Computed values

[r2SCAN+rVV10] α-cristobalite SiO2(101) with 4.9 single silanols per nm², band of the bend of OH bonded to Hf and Si (the higher in wavenumber of 2 such; one mode per cell) at the reacting site after the step O-Hf(C5H5)(OH)2* + H2O → O-Hf(OH)3* + CpH (earlier: HfCp(NMe2)3 binds at O-H and loses NMe2 as HNMe2, then H2O replaces the grafted group's NMe2 with OH, releasing HNMe2 (twice)), 1.6 nm² cell (remark: not checked against measurements; the product may have lower forms): infrared intensity per cell for polarization perpendicular to the surface = 220 km/mol